Calculated properties

## Ni-Rh-Al compound Ni2RhAl (P4/mmm)
PET-OMat-S (machine-learned potential) results
cell volume per atom: 12.2 Å^3/atom

## AgHg2GaTe4 (silver mercury gallium telluride) (I-42m)
AM05 results
cell volume per atom: 32.5 Å^3/atom

## Mg3PtGa3Ge2 (magnesium platinum gallium germanide) (P-62m)
r²SCAN results
cell volume per atom: 17.6 Å^3/atom

## MgCdGe2P3As (P1)
PET-OMAD-S (machine-learned potential) results
cell volume per atom: 22.6 Å^3/atom

## Ca3In6BiSb2 (calcium indium bismuth antimonide) (C2/m)
r²SCAN results
cell volume per atom: 27.3 Å^3/atom

## Co-Mo compound CoMo3 (Immm), -0.5% strain applied along the [001] axis
EAM (force field) results
cell volume per atom: 14.9 Å^3/atom

## VSnS2Se2 (P-3m1)
rVV10 results
cell volume per atom: 22.5 Å^3/atom

## W3Ta8Mo (Immm)
PBEsol results
cell volume per atom: 16.8 Å^3/atom

## ScInAl2N4 (scandium indium aluminum nitride) (P-4m2), external pressure of 2.5 GPa
SevenNet-0 (machine-learned potential) results
cell volume per atom: 12.7 Å^3/atom

## NaPtPS4 (I4/mcm)
HSE12 results
cell volume per atom: 24.3 Å^3/atom

## Ti-Mo-Ir compound Ti3MoIr2 (Cmmm), (001) biaxial strain, ε = -1%
r²SCAN results
cell volume per atom: 14.8 Å^3/atom

## Ba3Sr3SSe3Te2 (Cm)
r²SCAN results
cell volume per atom: 35.4 Å^3/atom